DFT results

| Formula | Symmetry | Theory | G-modulus [GPa] | Elastic modulus (E) [GPa] | ν | ρ [g/cm³] | Bulk modulus −V(∂P/∂V) [GPa] | Universal elastic anisotropy index |
|---|---|---|---|---|---|---|---|---|
| Pt3CuAl2 | P4/mmm | r2SCAN | 71.4 | 192 | 0.34 | 13.9 | 205 | 0.53 |
| MnCoAs2 | Pmc21 | r2SCAN | 66.4 | 159 | 0.20 | 7.44 | 87.1 | 0.33 |